{"formula": "quaternary Heusler VFeCoAl (110) surface", "sg": "F-43m, #216", "case": "6.0 Å thick layer", "xc": "r2SCAN meta-GGA", "remark": "doubtful", "work function [eV]": 4.66}
{"formula": "CsHg2", "sg": "Fd-3m", "case": "Sn substituting for Hg, 6.25% Sn", "xc": "SCAN", "remark": "doubtful", "density of states within about 0.4 eV of the Fermi level [states/eV per atom]": 0.635}
{"formula": "Hg5Se4Te (100) surface", "sg": "I-4m2, #119", "case": "8.8 Å thick layer", "xc": "MACE-MPA-0 (machine-learned potential)", "surface energy [J/m²]": 0.11}
{"formula": "VMoN2", "sg": "P-3m1, #164", "xc": "r2SCAN meta-GGA", "calculated band gap [eV]": 0.00}
{"formula": "FePtNi2", "sg": "Pmmm", "case": "(110) surface, 4.2 Å film", "xc": "DFT (PBEsol)", "surface energy [J/m²]": 2.06}
{"formula": "GeSi5N8", "sg": "I-4, #82", "case": "V_Si[0] center (site 2 of 2), 28-atom supercell", "xc": "r²SCAN+rVV10", "net spin moment of the cell [μB]": 4, "largest spin moment on one atom [μB]": 0.494}
{"formula": "CdZnO2", "sg": "P3m1", "xc": "HSE06 hybrid DFT", "calculated widest gap near the Fermi level [eV]": 0.959, "calculated gap between filled and empty levels [eV]": 0.959}
{"formula": "SnSi4C3Ge2", "sg": "P3m1", "xc": "DFT (PBEsol)", "lowest optical phonon at the zone centre (negative if imaginary) [cm⁻¹]": 51.85}